At the HSE06 ΔSCF on r2SCAN+rVV10 geometries level, a surface Ge atom (bonded to 3 Ge, and to C of the adsorbate; 0.5 Å below the adsorbate-free surface's top heavy atom) beside intact adsorbed acetone on clean Ge(100)-p(2×2) surface with asymmetric dimers (coverage 0.78 × 10¹⁴ cm⁻²) (remark: a 3p hole stands in for the 3d one) shows a Ge 3d5/2 core ionization energy (relative to the vacuum level of the surface with no adsorbate, calibrated using one experimental peak) of 33.65 eV and a Ge 3d5/2 core-level shift with respect to the substrate line of -0.18 eV.